Computed values

We ran r2SCAN on HfTi2C in C2/m and found that its signed spin polarisation of the current (majority +, minority −) is 0.00 %, its ħω_p (minimum over directions) is 1.96 eV, its free-carrier plasma frequency along the direction where it is highest is 2.38 eV, its ρλ figure of merit is 23.4 10⁻¹⁶ Ω m², its resistivity times electron mean free path along the axis where the product is smallest is 18.8 10⁻¹⁶ Ω m² and its resistivity times electron mean free path along the axis where the product is largest is 28.7 10⁻¹⁶ Ω m².
We ran Boltzmann equation in r²SCAN+rVV10 on SiTe in R3m, No. 160 (temperature: 300) and found that its mean relative phonon linewidth at room temperature (BTE, r2SCAN) is 2.09 % and its fraction of the phonon thermal conductivity carried by interband tunneling at room temperature (r2SCAN BTE) is 1.66 %.
We ran r2SCAN on the (101) surface of NbAu in P4/nmm and found that its E$_{vac}$ − E$_F$ is 4.18 eV.
When CaNb$_4$O$_8$ in Cm, No. 8 is calculated with HSE06, the ρ is 5.65 g/cm³ and the formation energy ΔE$_{cp}$ relative to the most competing phases is 10 meV atom⁻¹.
When L21 ScCu$_2$In is calculated with r²SCAN+rVV10, the shear modulus G is 55 GPa and the modulus of elasticity is 142 GPa.
When LaRhGe$_2$ in Cmcm, No. 63 is calculated with r2SCAN, the phonon-limited resistivity at room temperature along the most conductive direction (r2SCAN) is 20.92 μΩ-cm, the r2SCAN electrical resistivity anisotropy ratio (max/min) is 4.94, the ρ$_{ph}$(77 K) from Ziman's formula with r2SCAN is 5.78 μΩ-cm, the phonon-limited (1/ρ)(dρ/dT) at room temperature from r2SCAN is 0.351 % per K, the Drude mean free time of electrons at room temperature from the r2SCAN functional is 7.4 fs and the plasma energy ħω_p (r2SCAN) is 4.62 eV.
We ran Boltzmann equation in r²SCAN, with Te's mass set to 79 on ordered CaTe$_{0.25}$S$_{0.75}$ in Pm$\bar{3}$m, No. 221 (temperature: 300, grain: 20, mass of: Te, mass: 79.0) and found that its κ$_l$,avg (300 K, BTE, r2SCAN, mass of one element modified) is 5.99 W/m-K, its r2SCAN Boltzmann-transport lattice thermal conductivity κ$_l$ along the best-conducting direction at room temperature after mass substitution on one element is 5.99 W/m-K, its lattice thermal conductivity along the least conductive direction at room temperature (BTE, r2SCAN, one element's atomic mass modified) is 5.99 W/m-K, its κ$_{lat}$ anisotropy ratio (max/min) at room temperature from the r2SCAN phonon BTE with mass substitution on a single element is 1.00, its direction-averaged κ$_L$ at room temperature without isotope scattering (r2SCAN phonon BTE, modified atomic mass for one element) is 6.09 W/m-K and its r²SCAN BTE mode-averaged phonon linewidth normalized by frequency at room temperature with mass substitution on one element is 2.36 %.
When Sr6HfO8 in Fm-3m is calculated with r2SCAN, the r2SCAN-BTE κ$_l$ ∥ a at room temperature is 4.83 W/m-K, the lattice thermal cond. κ$_{latt}$ ∥ b (T = 300 K, r2SCAN, Boltzmann eq.) is 4.83 W/m-K, the lattice thermal conductivity along the c axis at room temperature (BTE, r2SCAN) is 4.83 W/m-K, the Λ$_{50}$ at room temperature (phonon BTE, r2SCAN) is 44.1 nm, the average lattice thermal conductivity κ$_L$ at room temperature without isotope scattering (Boltzmann transport equation, r2SCAN) is 4.85 W/m-K and the 4-phonon to total scattering rate ratio for heat-carrying modes (phonon BTE, r2SCAN, 300 K) is 4.7 %.